Calculated properties

Task: estimate the PBE result for orthorhombic ZrTaNb$_2$N$_4$ in No. 25 (+1.2% biaxial strain in the (001) plane).
Answer: density of electronic states g(E) within roughly 0.2 eV on either side of the Fermi level 0.356 states/eV per atom

Q: What does PBEsol give for polar orthorhombic HfO$_2$ in No. 29 (+0.8% biaxial strain in the (010) plane) (remark: without LO-TO splitting)?
A: The top zone-centre optical mode is 734 cm-1.
In experiments on unstrained HfO2 (monoclinic, P21/c), the highest zone-centre phonon is 774 cm⁻¹ (highest Raman-active mode, Raman spectroscopy).

Task: estimate the r2SCAN result for rhombohedral ordered Ge$_{2.5}$Si$_{0.5}$N$_4$ in No. 166.
Answer: unit cell dimension a 5.760 angstrom, lattice constant c 14.09 angstrom, D$_{calc}$ 6.193 g/cc, avg. NN distance r$_{NN}$ 1.906 angstrom, shortest Ge nearest-neighbour distance 1.870 angstrom and largest Ge–ligand distance in the first coordination shell 1.988 angstrom

Q: What does PET-OMat-S (machine-learned potential) give for orthorhombic Ni$_6$GaBi in No. 25?
A: The mean atomic volume is 13 Å³ per atom.

Q: What does PBE give for monoclinic ordered Ga$_{0.8}$Al$_{0.2}$N in No. 8?
A: The calculated direct band gap is 1.962 eV.
Measurements on Ga0.8Al0.2N (alloy, P63mc) find an optical gap of 3.88 eV (film, 298 K, n-type, on sapphire, transmission cut-off near 320 nm, optical transmission).

Q: What does PET-MAD-S 1.6+D3(BJ) (machine-learned potential) give for trigonal InSc$_2$N$_3$ in No. 164 (on the lattice of YSc2N3)?
A: The bulk modulus B is 156 GPa.

Q: What does MACE-MPA-0 (machine-learned potential) give for monoclinic Cu$_3$In$_2$GaO$_6$ in No. 12?
A: The modulus of rigidity (Hill average) is 41.07 GPa, the VRH-averaged elastic modulus E is 110.8 GPa, the VRH Poisson's ratio is 0.349, the longitudinal wave speed c$_L$ in a polycrystal is 5.402 km/s, the aggregate shear-wave velocity V$_S$ is 2.603 km/s and the Debye temperature from elastic constants is 366.9 K.

Q: What does PBE give for tetragonal TiAl in No. 141?
A: The mean atomic volume is 16 Å³ per atom.

Task: estimate the PBEsol result for orthorhombic CaPbHf$_2$O$_6$ in No. 38.
Answer: conduction-band effective mass 0.75 mₑ

Q: What does PBE give for hexagonal ordered Li$_3$P$_{0.5}$As$_{0.5}$ in No. 187 (+3% biaxial strain in the (10-10) plane)?
A: The directionally averaged hole effective mass (harmonic mean) is 0.460 mₑ, the E$_{strained}$ − E$_{unstrained}$ is 7.625 meV atom⁻¹ and the mean biaxial stress (tension positive) is 2.492 GPa.

Q: What does SevenNet-0 (machine-learned potential) give for orthorhombic Sr$_2$CaTi$_3$O$_9$ in No. 65 (remark: without LO-TO splitting)?
A: The top zone-centre optical mode is 783 cm-1.

Task: estimate the PBE result for hexagonal ordered Hf$_{0.5}$Zr$_{0.5}$N in No. 187 (remark: doubtful).
Answer: mean Fermi velocity ⟨v$_F$⟩ 4.740 10⁵ m/s

Task: estimate the PET-MAD-S 1.6+D3(BJ) (machine-learned potential) result for GaAl3N4 in Pm (+1.2% shear strain between [100] and [010]).
Answer: E$_{strained}$ − E$_{unstrained}$ 0.532 meV atom⁻¹ and shear stress σ$_s$ 1.334 GPa

Task: estimate the WC result for FeB-type ZrGe.
Answer: calculated band gap E$_g$ 0.0 eV
When it is measured, the band gap is 0 eV (metallic, no gap).

Task: estimate the PBE+D3(BJ) result for W2Mo2S7Se in P3m1 (-1.5% biaxial strain in the (0001) plane, other dimensions held).
Answer: conduction-band effective mass 0.50 mₑ

Task: estimate the MACE-MPA-0 (machine-learned potential) result for orthorhombic PbSrHf$_2$O$_6$ in No. 25.
Answer: bulk modulus B 149 GPa